DFT results

Q: What does r2SCAN give for PdPt5Sb2 (Pbam)?
A: The colour CIELAB (L*) is 82, the colour CIELAB (a*) is -2, the colour CIELAB (b*) is 1 and the colour CIELAB (C*) is 2.

Task: estimate the r2SCAN result for CaNiGeSi (Cmcm, no. 63).
Answer: elastic constant (C11) 150 GPa, elastic constant (C12) 62.2 GPa, elastic constant (C13) 33.0 GPa, elastic constant (C22) 166 GPa, elastic constant (C23) 82.5 GPa and elastic constant (C33) 184 GPa

Task: estimate the r2SCAN result for La2Pt5Zn5 (Pmmm, no. 47).
Answer: plasma frequency 4.61 eV, rms Fermi velocity 6.02 ×10⁵ m/s, resistivity times mean free path 15.1 ×10⁻¹⁶ Ω m², lowest plasma frequency 3.50 eV, highest plasma frequency 5.85 eV and resistivity times mean free path along best axis 9.87 ×10⁻¹⁶ Ω m²

Q: What does r2SCAN give for UCu4Ag (F-43m, no. 216)?
A: The nearest neighbours (Cu–Cu) is 2.50 Å, the nearest neighbours (Cu–Ag) is 2.96 Å and the nearest neighbours (U–Cu) is 2.96 Å.

Q: What does r2SCAN give for Pd3Au4Zn4 (Immm)?
A: The electrons per atom (filled shells, Pd 4d) is 9.6, the band centre from the Fermi level (filled shells, Pd 4d) is -2.97 eV, the electrons per atom (filled shells, Au 5d) is 9.8, the band centre from the Fermi level (filled shells, Au 5d) is -4.70 eV, the electrons per atom (filled shells, Zn 3d) is 10 and the band centre from the Fermi level (filled shells, Zn 3d) is -7.59 eV.

Q: What does r2SCAN give for BaV2TeO8 (C2/m)?
A: The electron mass (along b) is 0.67 m_e, the electron mass (at 4° from a) is 1.1 m_e and the electron mass (at 4° from the normal to the ab plane) is 5.5 m_e.

Q: What does r2SCAN give for MgGa2Ge (P4/mmm, no. 123)?
A: The volume is 18.1 Å³ per atom.

Task: estimate the r2SCAN result for Ba2Ga2Al3 (C2/m).
Answer: states at the Fermi level per eV per atom of its element (Ba 5d) 0.46, states at the Fermi level per eV per atom of its element (Ga 4s) 0.023, states at the Fermi level per eV per atom of its element (Ga 4p) 0.38 and states at the Fermi level per eV per atom of its element (Al 3p) 0.29

Task: estimate the r2SCAN+rVV10 result for ZrBi2 (I4/mcm, no. 140).
Answer: shear modulus 41.1 GPa, Young's modulus 106 GPa, Poisson ratio 0.29, density 10.7 g/cm³, hydrostatic bulk modulus 82.2 GPa and universal anisotropy index 0.21

Q: What does r2SCAN give for Mg3Zn2Ga2 (Immm, no. 71)?
A: The reflectance (450 nm) is 75 %, the reflectance (550 nm) is 76 %, the reflectance (633 nm) is 73 % and the reflectance (650 nm) is 73 %.

Task: estimate the r2SCAN result for La2MgGa (P4/mmm, no. 123).
Answer: site moments (La) 0.03 μB

Task: estimate the r2SCAN+rVV10 result for C13H9AgN4O3 (Cc, no. 9).
Answer: volume 9.8 Å³ per atom

Q: What does r2SCAN+rVV10 give for C10H8B2N4F4 (C2/m, no. 12)?
A: The energy of formation is -0.63 eV per atom.

Q: What does r2SCAN+rVV10 give for Y8Si3Te3Se (R-3m, no. 166)?
A: The absorption of a small sphere in water (400 to 700 nm) is 17 μm²/μm³ and the absorption of a small sphere in water (700 to 1350 nm) is 7.4 μm²/μm³.

Q: What does r2SCAN give for Tb2AlGe3 (Pnma, no. 62)?
A: The mean Bader basin volume (Tb) is 17.8 Å³, the mean Bader basin volume (Al) is 9.9 Å³ and the mean Bader basin volume (Ge) is 27.1 Å³.

Task: estimate the r2SCAN result for Ca8Ga2Al (Immm, no. 71).
Answer: quadrupole coupling size (Al) 1.76 MHz and highest NQR line (Al) 0.498 MHz